Calculated properties

1. gaseous SeOBr⁻, triplet, anion of: bromooxoselenium: ωB97X-D3(BJ) (remark: a ground state's spin is unsure) ZPE 0.071 eV
2. gaseous CF3SH⁺, doublet, cation of: trifluoromethanethiol: ωB97X-D3(BJ) ZPE 0.627 eV, lowest harmonic frequency 164 cm⁻¹, highest harmonic frequency 2650 cm⁻¹
3. gaseous GaH3(NH3), name: amminetrihydridogallium: ωB97X-D3(BJ) ZPE 1.611 eV, lowest harmonic frequency 114 cm⁻¹, highest harmonic frequency 3628 cm⁻¹
4. gaseous Co(CO)2(NO)(NCMe), name: (acetonitrile)dicarbonyl(nitrosyl)cobalt: ωB97X-D3(BJ) ZPE 1.919 eV
5. gaseous CI2⁻, doublet, anion of: diiodomethylene: ωB97X-D3(BJ) ZPE 0.062 eV
6. gaseous GeMe2Cl, name: chlorodimethylgermanium: ωB97X-D3(BJ) ZPE 2.026 eV
7. gaseous SbF2⁻, singlet, anion of: antimony difluoride: ωB97X-D3(BJ) ZPE 0.075 eV
8. gaseous FeCp(CO)⁺, quintet, cation of: carbonyl(cyclopentadienyl)iron: ωB97X-D3(BJ) (remark: a ground state's spin is unsure) ZPE 2.486 eV
9. gaseous TiOCl⁺, singlet, cation of: chlorooxotitanium: ωB97X-D3(BJ) ZPE 0.123 eV
10. gaseous CF3OCF3⁺, doublet, cation of: bis(trifluoromethyl) ether: ωB97X-D3(BJ) ZPE 0.861 eV
11. gaseous MoO, name: molybdenum monoxide: ωB97X-D3(BJ) ZPE 0.063 eV, harmonic frequency ω_e 1014 cm⁻¹
12. gaseous SnF4(CO)⁻, doublet, in loosely held pieces, anion of: carbonyltetrafluorotin: ωB97X-D3(BJ) ZPE 0.337 eV, lowest harmonic frequency 19 cm⁻¹, highest harmonic frequency 2229 cm⁻¹
13. gaseous SnMe3Ph, name: trimethyl(phenyl)tin: ωB97X-D3(BJ) ZPE 5.437 eV
14. gaseous Co(MeCp)⁻, quartet, anion of: (methylcyclopentadienyl)cobalt: ωB97X-D3(BJ) ZPE 2.985 eV
15. gaseous MeC≡CMe, name: 2-butyne: ωB97X-D3(BJ) ZPE 2.314 eV
16. gaseous Ta(NtBu)(NH2)⁺, doublet, cation of: amido(tert-butylimido)tantalum: ωB97X-D3(BJ) ZPE 4.174 eV
17. gaseous Ta(OEt)4, name: tetraethoxotantalum: ωB97X-D3(BJ) ZPE 7.686 eV
18. gaseous Ga(O2CH)2, name: bis(formato)gallium: ωB97X-D3(BJ) ZPE 1.303 eV
19. gaseous V(O)Me⁺, doublet, cation of: methyloxovanadium: ωB97X-D3(BJ) ZPE 1.018 eV, lowest harmonic frequency 51 cm⁻¹, highest harmonic frequency 3193 cm⁻¹
20. gaseous MgCl(OEt), name: chloro(ethoxo)magnesium: ωB97X-D3(BJ) ZPE 1.949 eV
21. gaseous Al(acac)3, name: tris(acetylacetonato)aluminium: ωB97X-D3(BJ) ZPE 9.356 eV
22. gaseous nPrCOOH⁺, doublet, rearranged, cation of: butyric acid: ωB97X-D3(BJ) ZPE 3.204 eV
23. gaseous ZnF(acac)⁻, doublet, anion of: (acetylacetonato)fluorozinc: ωB97X-D3(BJ) ZPE 3.043 eV
24. gaseous SeOF2, name: difluorooxoselenium: ωB97X-D3(BJ) ZPE 0.213 eV
25. gaseous BFCl2⁺, doublet, cation of: dichlorofluoroborane: ωB97X-D3(BJ) ZPE 0.239 eV
26. gaseous ReI4, name: rhenium tetraiodide: ωB97X-D3(BJ) ZPE 0.069 eV, lowest harmonic frequency 12 cm⁻¹, highest harmonic frequency 262 cm⁻¹
27. gaseous TaCl4(OSiH3)⁺, doublet, cation of: tetrachloro(siloxo)tantalum: ωB97X-D3(BJ) ZPE 0.959 eV
28. gaseous tBuNHNH2⁺, doublet, cation of: tert-butylhydrazine: ωB97X-D3(BJ) ZPE 4.527 eV
29. gaseous B(allyl)Cl2, name: (allyl)dichloroborane: ωB97X-D3(BJ) ZPE 2.110 eV
30. gaseous Se(CF3)2⁻, doublet, anion of: bis(trifluoromethyl)selenium: ωB97X-D3(BJ) ZPE 0.695 eV
31. gaseous GaI⁺, doublet, cation of: gallium monoiodide: ωB97X-D3(BJ) (remark: the ion may have a lower form) ZPE 0.014 eV, harmonic frequency ω_e 232 cm⁻¹
32. gaseous SiMe(OEt)2⁺, singlet, cation of: diethoxo(methyl)silicon: ωB97X-D3(BJ) ZPE 4.933 eV